strontium digermanide (SrGe2) in P63/mmc was studied in r2SCAN+rVV10, where its D_calc equals 4.94 g/cm^3, its ΔE vs. competing phases equals 90 meV per atom, its cohesive energy of the solid equals 3.86 eV per atom and its DOS at E_F equals 0.21 per eV per atom.

VRuTi8Na2O22 in P1 was studied in r2SCAN+U, where its net magnetization equals 0.00 μ_B/atom.

Ga2Ir4FeMn2Zr in P4/mmm was studied in r²SCAN, where its average volume per atom equals 14.4 Å3/atom.

Cu2OsTi8Te in Cmcm was studied in HSE06+D3, where its computed energy gap equals 0.00 eV.

Cs10CrO5N15F in P1 was studied in r2SCAN+rVV10, where its D_calc equals 3.82 g/cm^3, its ΔE vs. competing phases equals 28 meV per atom and its cohesive energy of the solid equals 4.00 eV per atom.

Within r²SCAN, B2As in C2/m is found to have a net magnetization of 0.00 μ_B/atom.

Pd3CoMoP5 in P21 was studied in r2SCAN+rVV10, where its average volume per atom equals 14.3 Å3/atom.

Within r2SCAN+U, by a search for non-collinear orders, InFe3O6 in Ia-3 is found to have a net moment μ_net with unconstrained spin directions of 0.00 μB per formula unit.

Within r²SCAN, ScSi3N5 in Pna21 is found to have a net magnetization of 0.00 μ_B/atom.

Al2Sr2O5 in C2/c was studied in r²SCAN, where its D_calc equals 4.20 g/cm^3, its ΔE vs. competing phases equals 43 meV per atom and its cohesive energy of the solid equals 5.99 eV per atom.

V4HfO6 in C2 was studied in r2SCAN+U, where its bulk modulus B equals 159 GPa.

Y4BiO4I in Cmmm was studied in r²SCAN, where its bulk modulus B equals 78 GPa.

Within r²SCAN, La3NiO4 in Cmmm is found to have a net magnetization of 0.00 μ_B/atom.

Y2FeS5 in P21 was studied in r2SCAN+rVV10, where its net magnetization equals 0.00 μ_B/atom.

Within diffusion Monte Carlo on cohesion (with LDA's fixed nodes, against r2SCAN), ZrBaN2 in P4/nmm is found to have a DMC correction to the cohesive energy of 0.09 eV per atom.

MnCe2Se4(102) surface in P21 was studied in r²SCAN, where its γ_surf equals 0.45 J m-2.

NaCaNbSiO6 in R3 was studied in r²SCAN, where its average volume per atom equals 10.4 Å3/atom.

IrSF in Pbcn was studied in r2SCAN+rVV10, where its average volume per atom equals 14.3 Å3/atom.

Within r²SCAN, InSc4N5 in I4/m is found to have an E_f of -1.71 eV per atom.

Within HSE, Re4La2SrO12 in Pmm2 is found to have an E_f of -2.17 eV per atom.

WZrC2 in P4/mmm was studied in r²SCAN, where its D_calc equals 10.80 g/cm^3, its cohesive energy of the solid equals 7.57 eV per atom and its DOS at E_F equals 0.354 per eV per atom.

Within r²SCAN, SrNaCsSi4 in P213 is found to have an E_f of -0.22 eV per atom.

ZnSbCl7 in P21/c was studied in r2SCAN+rVV10, where its net magnetization equals 0.00 μ_B/atom.

Rh3GaFeCu3O9 in P3m1 was studied in r2SCAN+U, where its computed min. direct gap equals 1.15 eV.

Within r²SCAN, Zr2GeN4 in Pbam is found to have a D_calc of 6.64 g/cm^3, a ΔE vs. competing phases of 153 meV per atom and a cohesive energy of the solid of 6.02 eV per atom.

InCuCa2 in Pmmn was studied in r²SCAN, where its D_calc equals 4.09 g/cm^3, its ΔE vs. competing phases equals 48 meV per atom, its cohesive energy of the solid equals 2.94 eV per atom and its DOS at E_F equals 0.47 per eV per atom.

CoFe3Li4As4 in P-42m was studied in r²SCAN, where its bulk modulus B equals 58 GPa.

TiP in I41md was studied in r2SCAN+rVV10, where its average volume per atom equals 15.5 Å3/atom.

Within r²SCAN, Mo16Ti4AlS32 in P-43m is found to have a D_calc of 4.74 g/cm^3, a ΔE vs. competing phases of 100 meV per atom, a cohesive energy of the solid of 4.86 eV per atom and a DOS at E_F of 0.30 per eV per atom.

Within r²SCAN, PtPdMn in Pmmm is found to have a D_calc of 13.32 g/cm^3, a cohesive energy of the solid of 4.86 eV per atom and a DOS at E_F of 0.412 per eV per atom.

FeCoCu2Be3 in Cmcm was studied in r²SCAN, where its average volume per atom equals 9.5 Å3/atom.

Within r2SCAN+U, V2LiO4 in Imma is found to have a net magnetization of 0.00 μ_B/atom.